crystal & space group & method & largest lasting moment of a d shell in the paramagnet [μB] & largest instantaneous moment of a d shell [μB] \\
\hline
intermetallic MnFe₂CoNi & Fmm2 & PBEsol+DMFT & 1.724 & 2.421 \\